HSE06+D3 gives CaO4Br2 (Ccce) (fixed SrO4Br2 cell) (remark: without LO-TO splitting) a top zone-centre optical mode of 762 cm-1.

PBEsol gives Al3Ge (Fm-3m) (remark: without LO-TO splitting) a top zone-centre optical mode of 238 cm-1.

LDA predicts that MgCd2HgS4 (Amm2) has a CBM effective mass of 0.09 m_e.

PBEsol predicts that cesium hexafluoroiodate(V) (R-3) (+1% biaxial strain parallel to (10-10)) has a lowest zone-centre optic mode frequency (negative when imaginary) of 25.49 cm-1, an orientationally averaged electronic relative permittivity εr,∞ of 2.327 and a polarization-averaged long-wavelength refractive index of 1.526.

vdW-DF3-opt2 predicts that Ga4Pt2Sc (R-3m) has a cell volume per atom of 16.7 Å³/atom.

HSE06 gives CdBaOS (P6_3mc) a calculated VBM–CBM gap of 3.05 eV.

r²SCAN predicts that BaRu2O6 (P-31m) has an E_f of -1.59 eV/atom.

HSE06 predicts that CuPd2Sc (P4/mmm) has a cell volume per atom of 15.1 Å³/atom.

PBEsol gives Ga2AuLa (R-3m) (ε_biax = +3% in the (0001) plane, all other strains zero) a DOS within ~0.2 eV of EF of 0.472 states/eV per atom, an average Fermi velocity of 5.393 10⁵ m/s, a strain energy per atom of 25.82 meV atom⁻¹ and a mean in-plane stress (negative in compression) of 6.004 GPa.

PET-OMat-S (machine-learned potential) gives EuMnSbF (Pmmn) (at 1.5 GPa) (remark: doubtful: it relaxed to a cell whose proportions differ from the given one's by over 8%) a lowest zone-centre optic mode frequency (negative when imaginary) of 61.79 cm-1.

evGW@r2SCAN predicts that CdInF3 (Pm-3m) has a calculated minimum direct band gap of 6.289 eV.

r²SCAN gives Au3RhMn4 (I4/mmm) (remark: not the ground state; doubtful: it relaxed to a cell whose proportions differ from the given one's by over 8%) a cell volume per atom of 15.9 Å³/atom.